Calculated properties

anti-CdI2-type dititanium monoxide(0001) surface; r2SCAN meta-GGA; surface formation energy 1.8 J m⁻²
monoclinic As2 O5 Si1(010) surface (space group P2<sub>1</sub>); r2SCAN meta-GGA (remark: perhaps lowered by a distortion); surface formation energy 0.1 J m⁻²
trigonal Ca11 Ga2 Mg21 Na2 O36(10-10) surface (space group P3m1); r2SCAN meta-GGA (remark: may be polar); surface formation energy 2.0 J m⁻²
cubic Ba7 K1 Nb4 O24 Sc4(100) surface (space group P-43m); DFT (PBEsol); surface formation energy 1.0 J m⁻²
hexagonal Ge3 O1 Zr5(10-11) surface (space group P6<sub>3</sub>/mcm); DFT (PBEsol); surface formation energy 1.9 J m⁻²
monoclinic Ag3 Eu1 Ir3 Mg1 O32 S8(100) surface (space group C2/m); r2SCAN meta-GGA; surface formation energy 0.5 J m⁻²
monoclinic O8 Si3 Sr2(001) surface (space group P2<sub>1</sub>); r2SCAN meta-GGA; surface formation energy 1.1 J m⁻²
orthorhombic Mn1 Mo1 N2(001) surface (space group Pbcm); r2SCAN meta-GGA; surface formation energy 1.8 J m⁻²
monoclinic Ca2 Cu3 O6 Ta1(100) surface (space group C2/m); r2SCAN meta-GGA; surface formation energy 0.8 J m⁻²
trigonal WSeS (tungsten sulfide selenide) (space group P-3m1), (0001) surface plane; r2SCAN+D4; surface formation energy 0.2 J m⁻²
orthorhombic V<sub>2</sub>Si<sub>2</sub>O<sub>8</sub>(OH)<sub>2</sub>·H<sub>2</sub>O(001) surface (space group P2<sub>1</sub>2<sub>1</sub>2); r2SCAN+U+rVV10; surface formation energy 0.3 J m⁻²
monoclinic F15 Mn2 Ti2(510) surface (space group C2); r2SCAN+U+rVV10 (remark: may be polar); surface formation energy 0.5 J m⁻²
L21 Ni<sub>2</sub>ZnGe(211) surface, nonmagnetic calculation; r2SCAN meta-GGA; surface formation energy 1.4 J m⁻²
triclinic In15 O48 Pb2 Y15(111) surface (space group P1); r2SCAN meta-GGA; surface formation energy 1.2 J m⁻²
tetragonal F2 Ga2 Mg6 O18 Sb2 Zn5(100) surface (space group I-4); r2SCAN meta-GGA; surface formation energy 1.3 J m⁻²
tetragonal Nb1 Si2 Zr2(301) surface (space group P4/mbm); r2SCAN meta-GGA; surface formation energy 2.4 J m⁻²
orthorhombic BaTa<sub>2</sub>O<sub>6</sub> (barium metatantalate) (space group Pbam), (010) surface plane; r2SCAN meta-GGA; surface formation energy 0.9 J m⁻²
monoclinic Bi2 Cs4 O5(201) surface (space group C2/m); r2SCAN+rVV10; surface formation energy 0.2 J m⁻²
monoclinic O7 Sr4 W1(101) surface (space group P2<sub>1</sub>); r2SCAN meta-GGA; surface formation energy 1.0 J m⁻²
Ni3PtGe4 (space group Pm), (11-1) surface, no spin; r2SCAN meta-GGA; surface formation energy 1.3 J m⁻²
trigonal Be1 Ca7 Sb16 Zn16(0001) surface (space group P3m1); r2SCAN meta-GGA; surface formation energy 0.3 J m⁻²
tetragonal Ag2 Sc3 Zn2(110) surface (space group I4mm); r2SCAN meta-GGA; surface formation energy 1.3 J m⁻²
EuB2O4 (space group Pbcn), (001) surface; r2SCAN meta-GGA; surface formation energy 0.4 J m⁻²
monoclinic In4 La1 Na1 Ni4(100) surface (space group P2/m), nonmagnetic calculation; DFT (PBEsol); surface formation energy 0.6 J m⁻²
rhombohedral Co1 Fe3 Sc2(10-17) surface (space group R-3m); r2SCAN meta-GGA; surface formation energy 2.3 J m⁻²
IrTe3 (space group Im-3), (301) surface; r2SCAN+rVV10; surface formation energy 0.1 J m⁻²
orthorhombic Ge2 Ir1 Ni1(011) surface (space group Pmn2<sub>1</sub>), nonmagnetic calculation; r2SCAN+rVV10; surface formation energy 2.0 J m⁻²
tetragonal In4 Pd1 Rh3(213) surface (space group I4/mmm); r2SCAN meta-GGA; surface formation energy 1.2 J m⁻²
ScNb2Tc2 (space group I4/mmm), (107) surface; r2SCAN meta-GGA; surface formation energy 2.5 J m⁻²
hexagonal Ga2 K1 Pt3(10-11) surface (space group P6/mmm); r2SCAN meta-GGA; surface formation energy 1.2 J m⁻²
cubic Os2 Ta1 Zr1(110) surface (space group Fm-3m); r2SCAN+rVV10; surface formation energy 2.2 J m⁻²
rhombohedral Pd20 Te7(02-21) surface (space group R-3); r2SCAN meta-GGA; surface formation energy 0.9 J m⁻²